Calculations on an O atom (bonded to 3 In and 1 Zn; 2.60 Å from the defect) at interstitial H (charge -1; as H on metal; nearest metals Zn at 1.7 Å, Zn at 1.9 Å, In at 2.2 Å, Ga at 2.7 Å and Ga at 3.1 Å) in a-InGaZnO₄ model prepared by cooling at 3 K/ps with LAK on r²SCAN geometries (remark: such values missed their lab check; a learned potential made the glass; usually not the lowest form at this charge; includes a lasting rearrangement of the glass) yield a quadrupole coupling C_Q of ¹⁷O of -2.28 MHz.
With LC-ωPBE-D3(BJ)/SMD//B3LYP-D4, we obtain for Si–N bond rupture upon H₃PO₄ attack on the silicon nitride model compound Si(NHSiH₃)(OH)₂-NHSiH₃ in aqueous media (3 further explicit waters, etchant at 1 mol/L, associative path) (remark: this method missed its lab check; the change with temperature is unreliable; ωB97M-V's Si-N barriers are far below those from measured etch rates) a log10 of the Eyring rate per bond in s⁻¹ (80 °C, 1 mol/L of etchant) of 4.6 and a log10 of the Eyring rate per bond in s⁻¹ (160 °C, 1 mol/L of etchant) of 4.0.
Calculations on O vacancy near the amorphous SiO₂/amorphous InGaZnO₄ interface (model 2) (5.7 Å into the amorphous SiO2 from interface 2, at a site bonded to 2 Si) with HISS (remark: one site in one model; shallow levels aren't counted) yield a stable charge with the Fermi level at the VBM of amorphous InGaZnO4 of 2 e and a stable charge with the Fermi level at the CBM of amorphous InGaZnO4 of 0.00 e.
With CCSD(T)//ωB97X-D3(BJ), we obtain for the gas-phase dissociative ionization e⁻ + SiBr(OMe)2 → Si(OMe)2⁺ + Br + 2 e⁻ (remark: not checked against measurements) a thermochemical threshold energy at 0 K of 10.57 eV.